First-principles data

[DFT (PBEsol)] NbMo3Co4Si4 (Pm): calculated band-gap energy = 0.00 eV
[hybrid DFT (HSE06)] ditantalum silicide (Pnma, orthorhombic), point defect Si_Ta[0] (9-fold site), supercell size: 24 atoms: density of states N(E) averaged over approximately E_F ± 0.4 eV = 0.293 states/eV per atom